DFT results

Calculations on rhombohedral TlLaTe2 (thallium lanthanum telluride) (space group R-3m, rhombohedral) with r²SCAN+rVV10 yield a magnetic moment per atom of 0.00 Bohr magnetons per atom.
With r2SCAN, we obtain for tetragonal KLiO (potassium lithium oxide) (space group P4/nmm, tetragonal) a magnetic moment per atom of 0.00 Bohr magnetons per atom.
With r²SCAN+D4, we obtain for alpha-titanium nitride bromide (space group Pmmn, orthorhombic) a magnetic moment per atom of 0.00 Bohr magnetons per atom.
With r2SCAN, we obtain for ZrBeSi (space group P63/mmc) a magnetic moment per atom of 0.00 Bohr magnetons per atom.